Relaxed structures from a DFT study of the gas-phase protolysis Nb(N(CH3)2)5 + HCOOH → Nb(N(CH3)2)4(HCOO) + HN(CH3)2

They can include metastable forms and fragments. Learned potentials proposed many of the starting structures.

A free molecule (9 C, 25 H, 4 N, 1 Nb and 2 O atoms, singlet), relaxed in ωB97X-D3(BJ):
41
pbc="F F F"
Nb 0.02 0.247 -0.075
C -2.989 0.693 0.346
H -3.729 0.401 1.116
H -3.017 -0.042 -0.468
H -3.311 1.667 -0.072
N -1.656 0.771 0.919
C -1.615 1.736 2.003
H -1.889 2.751 1.657
H -2.323 1.454 2.807
H -0.606 1.796 2.434
C 2.325 -0.349 1.842
H 2.861 0.084 0.99
H 2.716 -1.366 2.035
H 2.542 0.265 2.736
N 0.89 -0.384 1.583
C 0.187 -0.915 2.743
H 0.504 -1.956 2.945
H -0.897 -0.9 2.58
H 0.412 -0.32 3.648
C -0.959 -1.401 -2.401
H -0.472 -0.553 -2.901
H -2.028 -1.393 -2.686
H -0.513 -2.34 -2.78
N -0.799 -1.301 -0.962
C -1.376 -2.419 -0.244
H -1.256 -2.291 0.841
H -0.89 -3.37 -0.532
H -2.458 -2.516 -0.455
C 2.496 1.364 -1.8
H 3.565 1.281 -1.52
H 2.445 1.296 -2.905
H 2.148 2.356 -1.492
N 1.716 0.318 -1.173
C 2.298 -0.985 -1.474
H 2.308 -1.178 -2.565
H 1.735 -1.797 -0.992
H 3.345 -1.045 -1.119
O 0.292 2.439 -0.15
C -0.444 2.613 -1.172
H -0.628 3.649 -1.523
O -0.951 1.639 -1.766

The products' complex (11 C, 32 H, 5 N, 1 Nb and 2 O atoms, singlet), relaxed in ωB97X-D3(BJ):
51
pbc="F F F"
Nb -0.047 0.104 0.255
C -1.077 -2.519 -1.581
H -1.558 -2.767 -0.63
H -0.889 -3.456 -2.134
H -1.768 -1.892 -2.164
N 0.171 -1.785 -1.329
C 0.953 -1.707 -2.571
H 1.803 -1.028 -2.454
H 1.327 -2.703 -2.868
H 0.323 -1.328 -3.386
C 3.004 -0.318 -0.218
H 3.899 0.192 0.19
H 3.292 -1.368 -0.419
H 2.751 0.165 -1.171
N 1.897 -0.225 0.716
C 2.332 -0.621 2.046
H 2.692 -1.665 2.057
H 3.161 0.023 2.396
H 1.506 -0.534 2.765
C -2.696 1.349 -0.416
H -1.943 2.118 -0.631
H -3.37 1.754 0.364
H -3.308 1.193 -1.325
N -2.074 0.107 0.028
C -3.11 -0.829 0.416
H -3.732 -1.129 -0.451
H -2.677 -1.727 0.871
H -3.796 -0.375 1.159
C -0.362 1.176 -2.611
H -0.937 2.102 -2.804
H -1.071 0.337 -2.626
H 0.35 1.055 -3.449
N 0.317 1.249 -1.335
C 1.165 2.425 -1.256
H 1.763 2.418 -0.337
H 1.865 2.469 -2.113
H 0.566 3.356 -1.268
C 0.962 2.223 2.263
H 1.16 2.002 3.329
H 0.716 3.3 2.192
H 1.884 2.038 1.701
N -0.132 1.413 1.754
C -1.311 1.623 2.582
H -1.086 1.378 3.638
H -1.64 2.68 2.553
H -2.138 0.984 2.258
O -0.491 -1.604 1.436
C 0.061 -2.75 1.665
H -0.252 -3.204 2.634
O 0.845 -3.348 0.938
H 0.699 -2.352 -0.657

The reactants' complex (11 C, 32 H, 5 N, 1 Nb and 2 O atoms, singlet), relaxed in ωB97X-D3(BJ):
51
pbc="F F F"
Nb 0.093 -0.204 -0.054
C -0.054 -3.126 -1.04
H -0.565 -3.183 -0.07
H 0.866 -3.74 -0.971
H -0.704 -3.606 -1.799
N 0.25 -1.75 -1.394
C 0.901 -1.731 -2.689
H 1.21 -0.715 -2.964
H 1.807 -2.372 -2.7
H 0.232 -2.118 -3.484
C 2.039 -0.751 2.243
H 2.165 -1.805 2.559
H 2.951 -0.203 2.545
H 1.194 -0.326 2.799
N 1.817 -0.657 0.814
C 2.92 -1.219 0.056
H 3.88 -0.786 0.396
H 2.984 -2.318 0.171
H 2.82 -1.001 -1.015
C -2.717 -1.254 -0.137
H -2.609 -0.805 -1.132
H -3.595 -0.782 0.338
H -2.914 -2.336 -0.263
N -1.523 -1.038 0.653
C -1.577 -1.649 1.965
H -1.713 -2.745 1.887
H -0.648 -1.465 2.523
H -2.415 -1.249 2.564
C 1.459 1.837 -1.726
H 1.921 1.674 -2.719
H 2.208 1.58 -0.962
H 1.226 2.913 -1.625
N 0.264 1.028 -1.568
C -0.686 1.191 -2.646
H -1.584 0.584 -2.468
H -1.006 2.245 -2.735
H -0.247 0.888 -3.615
C 1.036 2.204 1.813
H 1.409 1.931 2.819
H 0.773 3.28 1.851
H 1.873 2.084 1.111
N -0.107 1.388 1.413
C -1.128 1.452 2.452
H -0.821 0.924 3.379
H -1.339 2.501 2.739
H -2.066 1.013 2.089
O -2.892 1.806 -0.44
C -2.414 2.922 -0.474
H -2.954 3.784 -0.924
O -1.237 3.272 -0.014
H -0.781 2.435 0.45
